crystal & space group & case & method & remark & density of states within about 0.2 eV of the Fermi energy [states/eV per atom] \\
\hline
Ni2Ga2Al(11-20) slab & P-3m1 & 8.0 Å thick film & DFT-r2SCAN & - & 0.397 \\
Ta2MoPd(110) slab & P4/mmm & 4.6 Å thick film & DFT-r2SCAN & - & 0.913 \\
Y2Pd2In(100) slab & P4/mbm & 15.3 Å thick film & MS-B86bl & doubtful & 0.600 \\
BaCuSi(11-20) slab & P-6m2 & 6.2 Å thick film & DFT-r2SCAN & - & 0.653 \\
BaNi2Ge & P63/mmc & - & DFT (LDA) & - & 0.814 \\
WNi3(10-10) slab & P63/mmc & 8.7 Å thick film & MS-B86bl & - & 0.734 \\
Ru4Ni(110) slab & Immm & 8.6 Å thick film & DFT (LDA) & - & 1.430 \\
TiNbMnRu & P4mm & - & DFT-HSE06 & - & 0.216 \\
NiAgAl3(11-20) slab & R3m & 8.5 Å thick film & BEEF-vdW & - & 0.496 \\
LaYNi2Ge4 & Amm2 & - & MS-B86bl & - & 0.432 \\
LaAuZn2In(100) slab & I-4m2 & 6.5 Å thick film & DFT-PBEsol & doubtful & 0.780 \\
NbPd2 & - & (110) film, about 9 Å thick & DFT (LDA) & - & 0.810 \\